Simulation summary

crystal	space group	system	functional	remark	result
NiSi(010) (bare, space group Pnma, shortest axis b)	-	full inhibitor layer of (dimethylamino)trimethylsilane (bound by SiMe3(NMe2) → SiC5H14N* + ½ H2), 1.13 nm² surface unit cell, packing density 0.9 molecules/nm²	r2SCAN+rVV10	another form might fill its gaps; the full layer is bonded otherwise than a lone molecule; the slab has a lower form	vdW surface coverage fraction 0.38; diameter of the largest gap in the layer 7.2 Å; average elevation of the molecules' outermost atoms above the surface 5.2 Å
the gas-phase reaction Hf(CH3)2Cp2 + Si(O)(OSiH3)2 → Hf(OSi(CH3)(OSiH3)2)(CH3)Cp2	-	second reactant: a molecular model of a silanone, which is an Si=O; surface modeled: silica	PBE0-D3(BJ)//ωB97X-D3(BJ)	not checked against measurements	Δ_rH(298 K) -399.2 kJ/mol
amorphous SiN:H containing 20 at.% hydrogen (modeled as Si44N62H26)	-	reaction Si-H + H2 → Si-H + H2 of one molecule with one Si-H bond, attack at Si bearing 1 H and 3 N, leaving H attached to 1 Si, at one 1.47 Å bond selected for a low-energy product	r2SCAN+rVV10	not checked against measurements; the glass is a bond-switching model	insertion energy of the intact molecule from the gas phase to a site beside the bond in the empty glass -0.14 eV
Si(CH3)(OH)* → CH3* + SiOH* on Mo(110)	-	-	r2SCAN+rVV10//rev-vdW-DF2	not checked against measurements	reaction energy at infinite separation of the adsorbed species -0.53 eV
amorphous ternary oxide containing indium and zinc in a mole ratio of 1 to 3	-	Zn atom (with a share of the trapped electrons; neighbours O at 1.97, 1.97 and 2.07 Å; nearest metal Zn at 2.52 Å; 2.16 Å from the defect) at interstitial H (charge -1; as a hydroxyl; nearest metals Zn at 2.2 Å, Zn at 2.4 Å, Zn at 2.4 Å, Zn at 2.4 Å and Zn at 2.4 Å)	r2SCAN meta-GGA	such values missed their lab check; a learned potential made the glass; it may ionize in a larger cell; metals trap two of the electrons, and in HSE06 such forms are almost never as stable as charge +1	⁶⁷Zn quadrupolar coupling constant C_Q 27.5 MHz; asymmetry parameter η of the electric field gradient tensor 0.16
gaseous GaH3(OMe2)	-	name: (dimethyl ether)trihydridogallium	binary-encounter-Bethe (BEB) theory on Hartree-Fock orbitals with an ωB97M-V threshold	not checked against measurements	σ_ion (total, electron impact, 12 eV) 0.641 Å²; σ_ion (total, electron impact, 15 eV) 1.70 Å²; σ_ion (total, electron impact, 20 eV) 3.98 Å²; σ_ion (total, electron impact, 30 eV) 7.52 Å²; σ_ion (total, electron impact, 50 eV) 10.5 Å²; σ_ion (total, electron impact, 70 eV) 11.3 Å²
5-atom tungsten nucleus on the clean α-Al2O3(0001) surface	-	no chemical reaction with the support	DFT (PBEsol)	the same calculation in r2SCAN+rVV10 missed its lab check; the flat form isn't level	energy of the heaped or upright form less the flat-lying form -0.81 eV
amorphous phase of Si4O5N2	-	one CH4 molecule	transition-state theory on PBE0-D3(BJ) on r2SCAN+rVV10 geometries	not checked against measurements; a learned potential made the glass; uncertain by an order of magnitude or more; a real film may be far more permeable	5-cell median of log₁₀ permeability at 25 °C in the dilute limit, with permeability in mol·m/(m²·s·Pa) -64.6; 5-cell median of log₁₀ permeability at 200 °C in the dilute limit, with permeability in mol·m/(m²·s·Pa) -46.6; 5-cell median of log₁₀ permeability at 400 °C in the dilute limit, with permeability in mol·m/(m²·s·Pa) -37.2; 5-cell median of log₁₀ permeability at 900 °C in the dilute limit, with permeability in mol·m/(m²·s·Pa) -27.7
ZrO2 (polar orthorhombic, No. 29) doped with La on 12.5% of cation sites and F on 6.25% of anion sites	-	relaxed lattice parameters and positions (zero stress), one Zr28La4O60F4 SQS, no configurational averaging	DFT (PBEsol)	not checked against measurements	unit-cell parameter a 5.327 Å; lattice constant b 5.127 Å; c 5.178 Å
dissociation of adsorbed Ti(CH3CH(CH3)O) into adsorbed Ti and adsorbed CH3CH(CH3)O on N/Ti-terminated TiN(100)	-	-	rev-vdW-DF2	this method puts whole depositions too far uphill	reaction energy at infinite separation of the adsorbed species 1.17 eV
zinc-blende Ge0.5Si0.5	F-43m, No. 216	Au at the Si position	r2SCAN meta-GGA	-	Bader charge of the Au atom in charge state 0 -0.64 e; Bader charge of the Au atom in charge state -1 -0.72 e
GaP (gallium monophosphide)	F-43m, No. 216	30° Shockley partials, Burgers vector 1/6⟨112⟩, line along ⟨110⟩, glide plane (111), core structure: glide set, with its core atoms paired along the line, dipole array with cores 19 Å apart	dielectric-dependent r2SCAN hybrid on r2SCAN geometries	the same calculation in HSE06 missed its lab check	E_HOMO − E_VBM(bulk) over both dislocation cores, with bulk E_g = 2.35 eV 0.33 eV; LUMO energy above the bulk valence-band edge, both cores considered, with a bulk bandgap of 2.35 eV 1.99 eV